1. hexagonal La<sub>2</sub>O<sub>3</sub>, H–Zr complex (H<sub>i</sub>–Zr<sub>La</sub>), charge +1, spin 1/2, about C1 symmetry, nucleus: La with 7 O at 2.35 to 2.73 Å, 3.44 Å from the atom with the most spin: PBEsol on HSE06 geometries (remark: hardly checked against measurements for such a metal; this charge is never the stable one; the isotropic part lacks core polarization) isotropic hyperfine constant a<sub>iso</sub> of ¹³⁹La 60.7 MHz, b(¹³⁹La) (A∥ = a<sub>iso</sub> + 2b) 4.85 MHz